amorphous form of InGaZnO4, O atom (bonded to 3 In and 1 Zn; 2.52 Å from the defect) at an O vacancy holding one H (charge -1; as H on metal; the missing O was bonded to 2 In, 1 Ga and 1 Zn; nearest metals In at 2.1 Å, Ga at 2.1 Å, Zn at 2.2 Å, In at 2.3 Å and Zn at 3.3 Å) / r2SCAN meta-GGA (remark: such values missed their lab check; a learned potential made the glass; it may ionize in a larger cell; metals trap two of the electrons, and in HSE06 such forms are almost never as stable as charge +1; the sign means little, as η is near 1) / ¹⁷O quadrupole coupling C_Q (eQV_zz/h): -1.06 MHz / η (EFG): 0.98